First-principles data

| formula | system | functional | remark | quadrupole coupling C_Q of ¹⁷O [MHz] | field-gradient asymmetry η |
|---|---|---|---|---|---|
| amorphous InGaZnO<sub>4</sub> cooled from the melt at 3 K/ps | O atom (bonded to 1 Ga and 2 Zn; 2.90 Å from the defect) at interstitial H (charge -1; as a hydroxyl; nearest metals Ga at 2.4 Å, Zn at 2.5 Å, Zn at 2.9 Å, Zn at 2.9 Å and Ga at 3.1 Å) | r²SCAN | such values missed their lab check; a learned potential made the glass; metals trap two of the electrons, and in HSE06 such forms are almost never as stable as charge +1 | 5.18 | 0.39 |